First-principles data

DFT (PBE) gives tetragonal B2 Fe4 P1 Ru1 [I4/mcm] an atomic volume of 10.0 A^3/atom. r2SCAN meta-GGA predicts that monoclinic As2 O7 Zn2 [C2/m] has a calculated min. direct gap of 2.941 eV.